According to PET-OMat-S (machine-learned potential), a (100) slab of FeMoSi2 (iron molybdenum silicide) (space group P21) (9.3 Å film) has a surface energy of 2.58 J/m².
At the SevenNet-l3i5 (machine-learned potential) level, a (100) slab of ordered Hf0.5Ti0.5O2 (space group C2/m) (6.0 Å film) shows a surface energy of 0.53 J/m².